Simulation summary

one-shot HSE06 on r2SCAN+rVV10 orbitals and geometries run on isolated slab with 3 metal-atom layers built from bulk P21/c ZrO2 in the (-111) orientation, in-plane lattice relaxed, with areas as cut, bare (remark: this method missed its lab check; the k-mesh can miss a band edge) finished: ionisation potential from the bulk valence band maximum averaged over the two faces = 7.88 eV